Computed values

When the gas-phase dissociative electron attachment e⁻ + AgCl(PMe3) → AgCl⁻ + PMe3 is calculated with PBE0-D3(BJ)//ωB97X-D3(BJ) (remark: not checked against measurements), the thermochemical threshold energy at 0 K is 0.38 eV. We ran PBE0-D3(BJ)//ωB97X-D3(BJ) on dissociative ionization of gaseous Cr(CO)3 by electron impact to give Cr(CO)2 + CO⁺ + 2 e⁻ (remark: not checked against measurements; a ground state's spin is unsure) and found that its thermochemical threshold energy at 0 K is 15.26 eV. We ran PBE0-D3(BJ)//ωB97X-D3(BJ) on the gas-phase dissociative electron attachment e⁻ + Pt(acac) → Pt⁻ + acac (acac: acetylacetonato) (remark: not checked against measurements) and found that its thermochemical threshold energy at 0 K is 0.95 eV. We ran B2GP-PLYP-D3(BJ)//ωB97X-D3(BJ) on the gas-phase dissociative ionization e⁻ + GeMe3(NHMe) → GeMe2(NHMe) + CH3⁺ + 2 e⁻ (remark: not checked against measurements) and found that its thermochemical threshold energy at 0 K is 13.03 eV. When the gas-phase ion-pair formation e⁻ + n-C3F7OCF=CF2 → n-C3F7⁺ + CF2CFO⁻ + e⁻ (parent molecule: perfluoro(propyl vinyl ether)) is calculated with ωB97M-V//ωB97X-D3(BJ) (remark: not checked against measurements), the thermochemical threshold energy at 0 K is 9.19 eV. When the gas-phase dissociative electron attachment e⁻ + HfF3(NMe2) → HfF3 + NMe2⁻ is calculated with PBE0-D3(BJ)//ωB97X-D3(BJ) (remark: not checked against measurements), the thermochemical threshold energy at 0 K is 3.58 eV. When the gas-phase dissociative electron attachment e⁻ + TeH(OEt) → TeH⁻ + OEt is calculated with PBE0-D3(BJ)//ωB97X-D3(BJ) (remark: not checked against measurements; a structure keeps a stray imaginary mode), the thermochemical threshold energy at 0 K is -0.12 eV. We ran CCSD(T)//ωB97X-D3(BJ) on the gas-phase dissociative ionization e⁻ + BMe3(AsH3) → BMe3⁺ + AsH3 + 2 e⁻ (remark: not checked against measurements) and found that its thermochemical threshold energy at 0 K is 10.00 eV.